DFT results

When CaInI3 (Cmcm) is calculated with a fit to the RPA's screening (on r²SCAN's bands), the range-separation parameter μ is 1.15 Å⁻¹. We ran GGA-PBE on MnRu (P63/mmc) and found that its enthalpy of formation is 0.0 eV per atom. We ran r²SCAN+rVV10 on Cs2ZnSnS4 (C2) and found that its calculated bandgap is 2.9 eV. We ran HSE on BaSr4PbBi2 (I-4m2) and found that its calculated bandgap is 1.0 eV. We ran r²SCAN+U on NaFe2O3 (P21) and found that its density is 4.79 g cm⁻³ and its energy above the convex hull of competing phases is 13 meV/atom. We ran r²SCAN on LiRu2ZnP2 (P4mm) and found that its magnetic moment is 0.0 μ_B/atom. When TlSe-type TlInS2 is calculated with r²SCAN+rVV10, the density is 6.29 g cm⁻³, the energy above the convex hull of competing phases is 31 meV/atom and the cohesive energy is 3.47 eV per atom. When CrOBr (Pmmn) is calculated with r²SCAN (remark: the magnetic order is undecided), the largest site-resolved magnetic moment is 2.45 μ_B, the magnetic polarization J is 0.65 T and the energy of the lowest non-ferromagnetic order relative to the ferromagnetic state is 0.0 meV per magnetic atom. We ran GGA-PBE on YbNiSb2 (P4/nmm) and found that its volume per atom is 22 Å^3/atom. We ran r²SCAN on Mn3FeGaSe6 (P63) and found that its volume per atom is 25 Å^3/atom. We ran r²SCAN on Na3NiO2N (Cmc21) and found that its density is 3.19 g cm⁻³, its energy above the convex hull of competing phases is 229 meV/atom and its cohesive energy is 3.47 eV per atom. When Sc3SnO (Pm-3m) is calculated with GGA-PBE, the enthalpy of formation is -1.5 eV per atom. We ran r²SCAN on full-Heusler Co2MnSb and found that its bulk modulus is 182 GPa. We ran r²SCAN on NaBF4 (P212121) and found that its high-frequency dielectric constant ε∞ (r2SCAN) is 1.76. We ran r²SCAN on Eu4Bi2O (I4/mmm) and found that its density is 8.36 g cm⁻³, its energy above the convex hull of competing phases is -48 meV/atom, its cohesive energy is 3.99 eV per atom and its Fermi-level density of states is 0.07 per eV per atom. We ran r²SCAN+rVV10 on CuAuBr4 (P-1) and found that its density is 5.80 g cm⁻³, its energy above the convex hull of competing phases is 12 meV/atom and its cohesive energy is 2.59 eV per atom. When BeP2N4 (I-42d) is calculated with GGA-PBE, the bulk modulus is 239 GPa. We ran r²SCAN+rVV10 on Rb2LiVBr6 (C2/m) and found that its density is 4.04 g cm⁻³, its energy above the convex hull of competing phases is -8 meV/atom and its cohesive energy is 3.36 eV per atom. When Cs2AgLuCl6 (Fm-3m) is calculated with r²SCAN, the density is 4.21 g cm⁻³, the energy above the convex hull of competing phases is -17 meV/atom and the cohesive energy is 3.79 eV per atom. We ran HSE on MgAlF5 (Immm) and found that its calculated smallest direct gap is 9.30 eV, its density is 3.04 g cm⁻³ and its energy above the convex hull of competing phases is 39 meV/atom. When Eu2AsI (R-3m) is calculated with r²SCAN+rVV10, the volume per atom is 32 Å^3/atom. When CsInTe2 (C2/c) is calculated with GGA-PBE, the magnetic moment is 0.0 μ_B/atom. When SrNiN (Cmcm) is calculated with r²SCAN+rVV10, the calculated bandgap is 0.0 eV. We ran r²SCAN+rVV10 on PdAl2S4 (P21/c) and found that its enthalpy of formation is -1.0 eV per atom. When NbI4 (Cc) is calculated with HSE, the calculated bandgap is 0.9 eV. We ran r²SCAN on FeNi3Al2Si2 (P1) and found that its largest site-resolved magnetic moment is 0.96 μ_B and its energy of the lowest non-ferromagnetic order relative to the ferromagnetic state is -14 meV per magnetic atom. When CsICl (I4/mmm) is calculated with r²SCAN, the enthalpy of formation is -1.5 eV per atom. We ran HSE on NaLiMnO2 (P-4m2) and found that its calculated bandgap is 2.1 eV. When LiLuSiSe4 (Pmn21) is calculated with r²SCAN+rVV10, the enthalpy of formation is -1.1 eV per atom. When Sr(ClO4)2 (C2/c) is calculated with r²SCAN+rVV10, the magnetic moment is 0.0 μ_B/atom. We ran r²SCAN+rVV10 on Cs2NiO3 (Cmme) and found that its density is 4.78 g cm⁻³ and its cohesive energy is 3.76 eV per atom. When Li2Co3S4 (C2/c) is calculated with r²SCAN, the calculated smallest direct gap is 0.92 eV.